Simulation summary

Formula  Symmetry  System  measured  Theory  Remark  Result
tetragonal Al3MgBa  I-4m2, No. 119  indium on the magnesium site (InMg), 1 out of 9  -  DFT-r2SCAN  -  substitutional energy -0.6 eV
monoclinic Nb2AlScO8  Cm, No. 8  neutral niobium vacancy (VNb) (5-fold site), 36-atom host supercell  -  DFT-r2SCAN  -  average outward relaxation of the first-neighbor shell around the defect 0.122 Å; max. displacement of host atoms 0.755 Å
tetragonal Rh14FeCr  P4/mmm, No. 123  ruthenium on the rhodium site (RuRh) (site 2 of 5), 1 out of 28  -  DFT-r2SCAN  -  unit cell dimension a 5.360 Å; c-axis length 7.587 Å; mean distance between the dopant and its 12 nearest neighbours 2.676 Å; relative variation of the volume per atom 0.006 %
Heusler AlCu2Sc  -  -  -  SOGGA  -  density of electronic states g(E) within roughly 0.2 eV on either side of the Fermi level 0.387 states/eV per atom; average v_F 5.621 10⁵ m/s
(11-20)-oriented rhombohedral PtBa2Si surface  R3m, No. 160  6.5 Å slab  -  DFT-PBEsol  -  work function φ 2.6 eV
monoclinic Bi2Se3  P21/m, No. 11  neutral bismuth vacancy (VBi) (site 1 of 2), 40-atom host supercell  undoped Bi2Se3 (tetradymite type, R-3m): band gap 0.28 eV  DFT-PBEsol  -  computed largest E_g near the Fermi energy 0.759 eV; computed energy of the lowest unoccupied state relative to the highest occupied state 0.000 eV
(001)-oriented monoclinic Ru6Ta5Zr surface  P2/m, No. 10  20.4 Å slab  -  DFT-PBEsol  -  density of electronic states g(E) within roughly 0.2 eV on either side of the Fermi level 0.689 states/eV per atom
(010)-oriented orthorhombic NiPt6Co2 surface  Fmmm, No. 69  16.8 Å slab  -  MACE-MPA-0 (machine-learned potential)  -  E_surf 1.7 J/m²
Ti5TaN6  C2/m  neutral Ti vacancy (site 2 of 3), 36-atom cell, from the pure elements  -  r²SCAN+SOC  doubtful: it includes the strain energy of another functional's geometry  energy of formation 2.5 eV
(10-10)-oriented hexagonal AlCu11 surface  P-62m, No. 189  11.4 Å slab  -  DFT-PBEsol  doubtful  density of electronic states g(E) within roughly 0.2 eV on either side of the Fermi level 0.370 states/eV per atom
(001)-oriented tetragonal Cu8Co surface  I4/mmm, No. 139  5.3 Å slab  -  r²SCAN+rVV10  doubtful  density of electronic states g(E) within roughly 0.2 eV on either side of the Fermi level 0.456 states/eV per atom
D024 TiPd3  P63/mmc  V substituting for Ti (site 2 of 2), 1 in 12  -  r²SCAN+rVV10  doubtful: it includes the strain energy of another functional's geometry  substitutional energy 1.5 eV
rhombohedral Ni2Ru5  R-3m, No. 166  -  -  DFT-HSE06  doubtful: it includes the strain energy of another functional's geometry  ΔH_f 0.3 eV/atom
SrPdNiAl5  Imm2  (100) surface, 10.1 Å film  -  optPBE-vdW  -  work function φ 4.1 eV
cubic NiMoTiHf  F-43m, No. 216  neutral molybdenum vacancy (VMo), 32-atom supercell, referenced to the pure elements  -  DFT-r2SCAN  -  energy of formation 0.7 eV
(111)-oriented L12-ordered Cu3Ag surface  -  4.3 Å slab  -  MS-B86bl  doubtful  work function φ 4.6 eV
BaUTe4  C2/m  -  -  DFT-PBEsol  -  density of electronic states g(E) within roughly 0.4 eV on either side of the Fermi level 1.166 states/eV per atom; spin polarisation in the vicinity of the Fermi level 86.69 %; largest single-site spin moment (m_max) 2.053 μB
monoclinic Ni2CoFe4Mn  P2/m, No. 10  neutral iron vacancy (VFe) (next to 2 Co, 4 Fe, 2 Mn and 4 Ni), 32-atom host supercell  -  DFT-r2SCAN  -  density of electronic states g(E) within roughly 0.4 eV on either side of the Fermi level 0.853 states/eV per atom; spin polarisation in the vicinity of the Fermi level -55.53 %; M_tot per cell 65.54 μB; largest single-site spin moment (m_max) 3.152 μB
(100)-oriented orthorhombic Ca2RbCl5 surface  Immm, No. 71  8.4 Å slab  -  DFT-HSE06  -  ionisation energy 7.5 eV
orthorhombic SiSSe  Cmmm, No. 65  -  -  HSE06+D3(BJ)  -  computed largest E_g near the Fermi energy 3.054 eV; computed energy of the lowest unoccupied state relative to the highest occupied state 3.054 eV
rock-salt CaO  Fm-3m  Sn substituting for Ca, 1 in 16  undoped CaO (Fm-3m): band gap 6.9 eV (direct, optical)  evGW0@r²SCAN  -  computed largest E_g near the Fermi energy 3.958 eV; computed energy of the lowest unoccupied state relative to the highest occupied state 3.958 eV
(100)-oriented tetragonal Ba4PBiO surface  I4mm, No. 107  5.1 Å slab  -  DFT-HSE06  doubtful: it includes the strain energy of another functional's geometry  E_surf 0.3 J/m²
(010)-oriented orthorhombic MoW4Nb surface  Amm2, No. 38  4.7 Å slab  -  DFT-HSE06  -  density of electronic states g(E) within roughly 0.2 eV on either side of the Fermi level 0.450 states/eV per atom
(001)-oriented tetragonal Ni4CaSi2 surface  P42/mnm, No. 136  3.6 Å slab  -  SCAN+rVV10  doubtful: it includes the strain energy of another functional's geometry  E_surf 2.0 J/m²